[DFT-HSE06] Ga4NAs3 (Pmm2), at the lattice parameters of Ga4NP3: softest optical mode frequency at q = 0 (negative if unstable) = 60.21 cm-1
[DFT-r2SCAN] MoNi3 (R-3m): softest optical mode frequency at q = 0 (negative if unstable) = 96.79 cm-1
[HSEsol] Sc6Al2CO (Fm-3m): softest optical mode frequency at q = 0 (negative if unstable) = 121.6 cm-1
[DFT-PBEsol] ScLaNi4 (F-43m): softest optical mode frequency at q = 0 (negative if unstable) = 116.5 cm-1, electron-phonon coupling strength λ = 0.209, mean free path l_e of conduction electrons at 300 K = 6.627 nm
[PET-MAD-S 1.6+D3(BJ) (machine-learned potential)] SrOBr (C2/m), under 1.5 GPa pressure: softest optical mode frequency at q = 0 (negative if unstable) = 69.73 cm-1
[r2SCAN+D3(BJ)] PtSSe (P3m1), under 2 GPa pressure: softest optical mode frequency at q = 0 (negative if unstable) = 31.72 cm-1
[DFT-HSE06] InGa2Al2As5 (I-4m2), uniaxial strain ∥ [110]: +3%, transverse dimensions constant: softest optical mode frequency at q = 0 (negative if unstable) = 56.10 cm-1
[DFT-r2SCAN] Co2FeAl (P4/mmm): softest optical mode frequency at q = 0 (negative if unstable) = 185.1 cm-1
[DFT-r2SCAN] cubic inverse perovskite Sr3GeO, at the lattice parameters of Sr3SnO (remark: doubtful): softest optical mode frequency at q = 0 (negative if unstable) = 29.90 cm-1
[DFT-r2SCAN] FrNa2TaO4 (I-42m): softest optical mode frequency at q = 0 (negative if unstable) = 71.36 cm-1
[DFT-PBEsol] Lu2C3N6 (R-3c), +0.8% uniaxial strain parallel to [1-100]: softest optical mode frequency at q = 0 (negative if unstable) = 52.93 cm-1, one-third of the trace of the high-frequency dielectric tensor = 3.940, orientationally averaged refractive index in the long-wavelength limit = 1.985
[DFT-PBEsol] In4GaAl3As8 (P-4m2): softest optical mode frequency at q = 0 (negative if unstable) = 35.41 cm-1, average lattice thermal conductivity at 300 K = 15.10 W m⁻¹ K⁻¹, lattice thermal conductivity perpendicular to the c axis at 300 K = 17.25 W m⁻¹ K⁻¹, c-axis lattice thermal conductivity at 300 K = 10.79 W m⁻¹ K⁻¹, average κ_L at 300 K (isotopically pure) = 15.13 W m⁻¹ K⁻¹
[GFN1-xTB (tight binding)] 3R-MoSe2 (remark: doubtful: it relaxed to a cell whose proportions differ from the given one's by over 8%): softest optical mode frequency at q = 0 (negative if unstable) = 131.2 cm-1
[PET-OMat-S (machine-learned potential)] NbMnRuIr (F-43m), biaxial ε_∥ = +0.5%, (111) plane: softest optical mode frequency at q = 0 (negative if unstable) = 156.9 cm-1
[DFT-r2SCAN] Na2Li2SnO4 (C2/m), +1.5% uniaxial strain parallel to [100]: softest optical mode frequency at q = 0 (negative if unstable) = 151.6 cm-1, one-third of the trace of the high-frequency dielectric tensor = 2.944, orientationally averaged refractive index in the long-wavelength limit = 1.716
[DFT-r2SCAN] SnHgS2 (P3m1): softest optical mode frequency at q = 0 (negative if unstable) = 14.13 cm-1